LiPtH (P4/mmm) by BEEF-vdW → elastic tensor component C33 101.7 GPa, elastic tensor component C44 27.97 GPa, direction-averaged Drude plasma frequency 5.857 eV, in-plane Drude plasma frequency 6.179 eV, c-axis Drude plasma frequency 5.152 eV, direction-averaged ρλ 15.40 10⁻¹⁶ Ω m²
TiTaInC (P63mc) by DFT-PBEsol → bulk modulus B0 167 GPa
orthorhombic BaCaBeSb2 (Cmc21, #36), +1.6% biaxial strain in the (100) plane by PET-OMat-S (machine-learned potential) → total energy per atom referenced to zero strain 2.960 meV/atom, half-trace of the in-plane stress tensor (compression negative) 0.979 GPa
trigonal RhNi2Al3 (P-3m1, #164) by DFT-HSE06 (remark: without LO-TO splitting) → top zone-centre optical mode 348 cm⁻¹
monoclinic Y6AlCr2N3 (C2/m, #12) by HSEsol (remark: not the ground state) → magnetic moment 0.71 μ_B/atom
cubic Ca2ZnGa (Fm-3m, #225) by DFT-PBEsol → DOS within ~0.2 eV of EF 0.560 states/eV per atom, Fermi velocity averaged over the Fermi surface 6.733 10⁵ m/s, direction-averaged Drude plasma frequency 5.383 eV, direction-averaged ρλ 12.70 10⁻¹⁶ Ω m²
ZrSiN2O (Cc) by PET-OMAD-S (machine-learned potential) (remark: without LO-TO splitting) → top zone-centre optical mode 1000 cm⁻¹
trigonal Co2ZnGe2 (P-3m1, #164) by vdW-DF-cx → volume per atom 13.2 Å³ per atom